DFT-r2SCAN predicts that gold (Au) (Fm3̄m, No. 225) (remark: not checked against measurements) has a ballistic conductance per cross-sectional area of the bulk crystal for [001] transport at 300 K of 0.867 ×10¹⁵ S/m². DFT-r2SCAN gives TiN (Fm-3m) (remark: not checked against measurements) a ballistic conductance per cross-sectional area of the bulk crystal for [001] transport at 300 K of 1.13 ×10¹⁵ S/m². DFT-r2SCAN predicts that wolfram (W) (Im3̄m, No. 229) (remark: not checked against measurements) has a ballistic conductance per cross-sectional area of the bulk crystal for [110] transport at 300 K of 0.791 ×10¹⁵ S/m². PBEsol on rescaled r²SCAN geometries gives TiSi2 (Cmcm) (remark: not checked against measurements) a ballistic conductance per cross-sectional area of the bulk crystal for [001] transport at 300 K of 0.383 ×10¹⁵ S/m². DFT-r2SCAN predicts that nickel disilicide (NiSi₂) (Fm3̄m, No. 225) (remark: not checked against measurements) has a ballistic conductance per cross-sectional area of the bulk crystal for [100] transport at 300 K of 0.522 ×10¹⁵ S/m². DFT-r2SCAN predicts that PtAl (P2₁3, No. 198) (remark: not checked against measurements) has a ballistic conductance per cross-sectional area of the bulk crystal for [001] transport at 300 K of 0.202 ×10¹⁵ S/m². PBEsol on rescaled r²SCAN geometries predicts that tantalum monophosphide (TaP) (I4₁md, No. 109) (remark: not checked against measurements) has a ballistic conductance per cross-sectional area of the bulk crystal for [010] transport at 300 K of 0.0510 ×10¹⁵ S/m². RPBE on rescaled r²SCAN geometries gives tantalum disilicide (TaSi₂) (P6₂22, No. 180) (remark: not checked against measurements) a ballistic conductance per cross-sectional area of the bulk crystal for [101̄0] transport at 300 K of 0.353 ×10¹⁵ S/m². PBEsol on rescaled r²SCAN geometries gives Mo₃Al (Pm3̄n, No. 223) (remark: not checked against measurements) a ballistic conductance per cross-sectional area of the bulk crystal for [010] transport at 300 K of 0.556 ×10¹⁵ S/m². DFT-r2SCAN predicts that osmium (Os) (P6₃/mmc, No. 194) (remark: not checked against measurements) has a ballistic conductance per cross-sectional area of the bulk crystal for [11̄00] transport at 300 K of 1.12 ×10¹⁵ S/m². PBEsol on rescaled r²SCAN geometries gives scandium trialuminide (Al₃Sc) (Pm3̄m, No. 221) (remark: not checked against measurements) a ballistic conductance per cross-sectional area of the bulk crystal for [111] transport at 300 K of 0.550 ×10¹⁵ S/m². PBEsol on rescaled r²SCAN geometries gives molybdenum (Mo) (Im3̄m, No. 229) (remark: not checked against measurements) a ballistic conductance per cross-sectional area of the bulk crystal for [11̄1̄] transport at 300 K of 1.29 ×10¹⁵ S/m².